diamond cubic Si (space group Fd-3m), interstitial Ta, in its lowest form at each charge; HSE06 (remark: the spin is unsure); shift of the defect formation energy on -1.5% hydrostatic volume change, q = +1, Fermi level pinned at the valence band maximum: 85 meV; shift of the defect formation energy on +1.5% hydrostatic volume change, q = +1, Fermi level pinned at the valence band maximum: -79 meV; change in defect formation energy at -2% biaxial strain in the (001) plane, most favorable orientation, charge state +1, Fermi level at the VBM: 215 meV; change in defect formation energy at +2% biaxial strain in the (001) plane, most favorable orientation, charge state +1, Fermi level at the VBM: 16 meV; change in defect formation energy at -1% strain under uniaxial stress along [110] for charge state +1, most favorable orientation, Fermi level at the VBM: 102 meV; change in defect formation energy at +1% strain under uniaxial stress along [110] for charge state +1, most favorable orientation, Fermi level at the VBM: 3 meV